Crystal	lab value	Theory	Hole mass (harmonic mean over directions) [m_e]
chalcopyrite ZnGeP2	hole mass = 0.5 m_e (chalcopyrite)	GGA-PBEsol	0.201